DFT results

formula	space group	functional	result
rhombohedral ordered Sn0.5Ge0.25Si0.25	R3m	GFN1-xTB (tight binding)	C44 18.28 GPa; Poisson's ratio (Hill) 0.358; empirically predicted hardness HV 3.097 GPa; polycrystalline longitudinal sound velocity 4.295 km s⁻¹; polycrystalline transverse sound velocity 2.019 km s⁻¹; elastic-constant Debye temperature TD 223.1 K
trigonal Ba3Mg2Cu2As4	P-3m1	PET-OMat-S (machine-learned potential)	C44 31.97 GPa; Poisson's ratio (Hill) 0.225; polycrystalline longitudinal sound velocity 4.290 km s⁻¹; polycrystalline transverse sound velocity 2.555 km s⁻¹; elastic-constant Debye temperature TD 282.4 K